Simulation summary

With DFT-HSE06, we obtain for interstitial hydrogen near the interface between SiO2 and Si(111) (Δz = 2.5 Å into Si from interface 2, 2 Si bonded in the +1 state, 1 Si in the -1 state) (remark: one site in one model; a metastable level; this method missed its lab check) a defect level (0/-1) above E_V of a-SiO2 of 4.26 eV and a CTL (0/-1) depth below the a-SiO2 CBM of 3.21 eV.